First-principles data

Task: estimate the PBE result for GaVC₂ (space group P6₃mc, No. 186).
Answer: lowest zone-center optical phonon frequency (negative if imaginary) 81.09 cm⁻¹

Q: What does r2SCAN give for ordered YSc₁.₅In₀.₅N₃ (space group Cm, No. 8) (remark: doubtful: it includes the strain energy of another functional's geometry)?
A: The E_f is -1.73 eV per atom.

Q: What does PBEsol give for ordered Ta₀.₅Nb₀.₅Sb (space group Imm2, No. 44) (remark: doubtful)?
A: The shear modulus (VRH average) is 52.88 GPa, the Hill-averaged Young's modulus is 141.2 GPa, the Poisson's ratio (Hill) is 0.335, the longitudinal wave speed cL in a polycrystal is 4.531 km s⁻¹, the isotropic aggregate VS is 2.257 km s⁻¹ and the ΘD (elastic) is 274.6 K.

Q: What does PBE give for ZrSi₃C₂Ge₂ (space group Cmm2, No. 35)?
A: The computed electronic band gap is 0.00 eV.